We ran PBE on the (100) surface of Ti3Ta2NbC6 (C2/m) (14.0 Å film) and found that its nearest-neighbor distance averaged over all atoms is 2.153 Å, its z_max − z_min of the slab's atomic positions is 12.48 Å and its shortest interatomic distance is 2.055 Å.
When Br substituting for Se (site 2 of 3) in In3GaSe3S (P3m1) (under -1.5% of biaxial strain in the (0001) plane (on the ordered crystal's own axes), 1 in 12) is calculated with revTPSS (remark: doubtful: the moment doesn't fit the electron count, so bands are partly filled on this k-mesh), the net spin magnetization integrated over the cell is 0.556 μ_B and the largest local spin magnetic moment μ_spin is 0.049 μ_B.